Calculated properties

Task: estimate the HSE06 result for InTe in Fm-3m (remark: doubtful).
Answer: average DOS within approximately ±0.4 eV of the Fermi level 0.442 states/eV per atom

Q: What does PBEsol give for Zn_Cu in AgCu2I4 in P-42m (sublattice concentration 1/8)?
A: The average DOS within approximately ±0.4 eV of the Fermi level is 0.626 states/eV per atom.